First-principles data

monoclinic BiSbTe3 (space group C2/m) by rVV10 => formation energy -0.16 eV/atom
cubic Ba2AsTaO6 (space group Fm-3m) by r²SCAN => hole effective mass mh* harmonically averaged over directions 0.324 mₑ
hexagonal Cu5Pd (space group P-62m) by r2SCAN+D3(BJ)-ATM => DOS within ~0.2 eV of EF 0.329 states/eV per atom
trigonal FeInBaF6 (space group P3m1) by HSE (remark: without LO-TO splitting) => highest optical phonon frequency at Γ 514 cm^-1